compound; symmetry; method; formation energy per atom [eV per atom]; observed
Rh3Ce; #221; vdW-DF-cx; -0.60; -
hexagonal Fe2P; -; DFT (PBEsol); -0.55; formation enthalpy -39 kcal/mol (298 K)
Be4B; #129; LAK; 0.01; formation enthalpy -18.8 kcal/mol, or -0.163 eV/atom (298 K)
2H-WSe2; -; r²SCAN0; -0.65; formation enthalpy -185.3 kJ/mol (298 K)